DFT results

formula & symmetry & system & experiment & method & remark & result \\
\hline
zinc-blende MgSe & - & +1% biaxial strain parallel to (110) & unstrained MgSe (zincblende, F-43m): band gap 4.0 eV & DD-r2SCANH & - & calculated energy band gap 4.34 eV \\
ordered BaSe0.75Te0.25 & I4/mmm, No. 139 & uniaxial strain ∥ [110]: +0.5% & - & HSE06 & - & calculated direct band gap 2.642 eV \\
SrLaGa4 & I-4m2, No. 119 & - & - & LDA & - & ΔH_f -0.58 eV atom⁻¹ \\
ZnAgVO4 & I-4 & - & - & HSE06 & - & calculated energy band gap 3.76 eV \\
half-Heusler TiIrSb & F-43m & -1.2% uniaxial strain along [110] & - & AM05 & - & average volume per atom 18.8 Å³/atom \\
rock-salt InN & - & uniaxial strain ∥ [110]: +3% & - & GFN1-xTB (tight binding) & - & E(ε) − E(0) 6.059 meV per atom; applied uniaxial stress (σ > 0 for tension) 4.285 GPa \\
ScBi2O4Br & P4/mmm, No. 123 & - & - & r2SCAN & - & average volume per atom 16.5 Å³/atom \\
Al3As2Sb & I-4m2, No. 119 & +2.25% biaxial (110) strain at constant perpendicular cell length & - & DD-PBE0 & - & calculated energy band gap 1.39 eV \\
K3ClBr2 & P-3m1, No. 164 & under 0.5 GPa pressure & - & SevenNet-l3i5 (machine-learned potential) & - & average volume per atom 34.8 Å³/atom \\
Ga3AlPBi3 & Pmm2 & - & - & PBEsol & without LO-TO splitting & ω_max(Γ) 344 cm^-1 \\
YInW2O8 & P-3m1 & - & - & PET-OMat-S (machine-learned potential) & without LO-TO splitting & ω_max(Γ) 942 cm^-1 \\
ordered In0.5Al0.5BP2 & Pm, No. 6 & - & - & PET-OMat-S (machine-learned potential) & - & ΔH_f -0.04 eV atom⁻¹ \\
zinc-blende SiGe & F-43m & +2% biaxial strain in the (110) plane, other dimensions held & - & HSE06 & - & calculated direct band gap 1.997 eV \\
Ti4N & Cmmm, No. 65 & - & - & r2SCAN & - & unit cell dimension a 6.927 Å; b 6.975 Å; lattice constant c 3.017 Å; density 4.681 g/cm³; average distance from each atom to its closest neighbor 2.063 Å \\
Li3PO4 & I-42m, No. 121 & - & - & GAM & - & bulk modulus B_0 70 GPa \\
BaSr3Ca2O6 & C2/m, No. 12 & - & - & HLE17 & doubtful & electron effective mass 0.62 m_0 \\